DFT results

According to HSE06+D3(BJ), an O dangling bond (backed by two Al) with F in place of the O near the interface of amorphous Al2O3 on monolayer WSe2 (1.3 Å from interface 1 on the amorphous Al2O3 side) (remark: one site in one model; shallow levels aren't counted) has a stable charge state across the band gap of monolayer WSe2 of 0.00 e.